Simulation summary

CuAuSiTe3 (Cc, No. 9); r2SCAN meta-GGA; D_calc 6.72 g/cm^3; E_hull (compound itself excluded from the hull) 67 meV per atom; cohesive energy 3.19 eV per atom
TaSb3O8 (P-1, No. 2); r2SCAN+rVV10; D_calc 7.17 g/cm^3; E_hull (compound itself excluded from the hull) 2 meV per atom; cohesive energy 5.31 eV per atom
Ti2Zn2N (P-3m1, No. 164); r2SCAN+D4; D_calc 6.05 g/cm^3; E_hull (compound itself excluded from the hull) 29 meV per atom; D(E_F) 0.40 per eV per atom
Si3O6I (C2/m, No. 12); r2SCAN meta-GGA; D_calc 2.56 g/cm^3; E_hull (compound itself excluded from the hull) 42 meV per atom; cohesive energy 5.91 eV per atom
Ca4La3Mg5Ag6Au5Te7 (P4mm); GGA-PBEsol; D_calc 7.37 g/cm^3; E_hull (compound itself excluded from the hull) 46 meV per atom; D(E_F) 0.28 per eV per atom
OsWRe2O12 (R-3m, No. 166); r2SCAN meta-GGA; D_calc 7.36 g/cm^3; E_hull (compound itself excluded from the hull) -1 meV per atom; cohesive energy 5.77 eV per atom; D(E_F) 0.16 per eV per atom
rock-salt LiCl (Fm-3m); r2SCAN meta-GGA; D_calc 2.11 g/cm^3; E_hull (compound itself excluded from the hull) -2017 meV per atom; cohesive energy 3.51 eV per atom; vs experiment: density = 2.068 g/cm³ (single crystal, 295 K), cohesive energy = 3.42 eV per atom (NaCl structure)
Li2CaO2 (P-3m1); r2SCAN meta-GGA; D_calc 2.74 g/cm^3; E_hull (compound itself excluded from the hull) 26 meV per atom; cohesive energy 4.63 eV per atom
Ca2Mg(CO3)3 (P-3c1); r2SCAN meta-GGA; D_calc 2.83 g/cm^3; E_hull (compound itself excluded from the hull) 2 meV per atom; cohesive energy 5.98 eV per atom
hafnia (Pmn21, No. 31); r2SCAN meta-GGA; D_calc 10.45 g/cm^3; E_hull (compound itself excluded from the hull) 41 meV per atom; cohesive energy 7.78 eV per atom; vs experiment: HfO2 (phase not stated): density = 10.108 g/cm³ (X-ray diffraction), cohesive energy = 7.815 eV per atom (heats of formation)
SrY2H4O2 (I4/mmm); r2SCAN meta-GGA; D_calc 3.96 g/cm^3; E_hull (compound itself excluded from the hull) 55 meV per atom; cohesive energy 4.62 eV per atom
Na2MgGa3F12 (P-1, No. 2); r2SCAN meta-GGA; D_calc 3.70 g/cm^3; cohesive energy 4.20 eV per atom; D(E_F) 0.094 per eV per atom